crystal	space group	system	functional	remark	result
monoclinic HfO2	-	Ti-for-Hf substitution next to a Si-for-Hf substitution (Ti_Hf–Si_Hf)	HSE	some electrons of Si_Hf–Ti_Hf(-3) may be the host's own; another spin is within 0.1 eV	μ_spin(q = -3) 1 μ_B
TeSe2	No. 12	(100) surface plane, outermost layer Se, subsurface Te	r²SCAN+rVV10	-	E_surf 0.13 J/m2
half-Heusler HfNiSn	No. 216	B-for-Sn substitution (B_Sn), at the chemical potential limit most favorable to the defect	r²SCAN with HSE06 band edges	-	formation energy ΔE_f with the Fermi level at the center of the bandgap 3.21 eV
ordered CdTe0.25Se0.75	No. 215	Te on the Cd site (Te_Cd)	DD-RSH-CAM	-	charge-state transition level (+2/+1) referenced to the VBM 0.63 eV; charge-state transition level (+2/+1) under the CBM 1.21 eV; charge-state transition level (+1/0) referenced to the VBM 0.87 eV; donor ionization energy (+1/0) 0.97 eV
BaMg2	P63/mmc	(0001) surface, ending in half a plane of Mg over Ba	r²SCAN	-	E_surf 0.58 J/m2
tetragonal Sr3Ru2O7	-	(101) surface plane, outermost layer O, subsurface Sr and O	r²SCAN	-	work function φ 4.10 eV
orthorhombic CaBi2Ta2O9	-	N-for-O substitution (N_O), Wyckoff site 8b, x = 0.09, y = 0.45, z = 0.15	HSE	-	charge-state transition level (+3/+2) referenced to the VBM 0.34 eV; charge-state transition level (+3/+2) under the CBM 3.91 eV
La5RuSn2	No. 55	(110) surface plane, outermost layer Sn, subsurface a half-occupied layer of La and Sn and, on the other side, outermost layer a half-occupied layer of La, subsurface La	r²SCAN	-	γ_avg 0.91 J/m2; tensile surface stress averaged over both faces and all in-plane directions 1.0 N/m
Cu2GaCrO4	P-3m1	(01-11) surface, ending in half a plane of Cr over O	r²SCAN+U	-	E_surf 1.39 J/m2
Ge4SeS3	P-1	(001) surface, ending in 2 Ge over SeS, from the bulk band edges	HSE	-	E_vac − E_CBM 3.44 eV
CuAlGeS4	No. 82	H in an interstitial position (H_i)	r²SCAN with HSE06 band edges	-	zero-phonon energy for hole capture at a centre of charge -1 1.73 eV; Franck–Condon shift for hole capture at charge -1 0.84 eV; luminescence band maximum for radiative capture of a hole by the defect with charge -1 0.89 eV; photoluminescence linewidth at room temperature for recombination of a valence-band hole with the defect in charge state -1 0.50 eV
B4 ZnO	-	S-for-O substitution next to a Ga-for-Zn substitution (S_O–Ga_Zn)	HSE	-	μ_spin(q = +1) 0 μ_B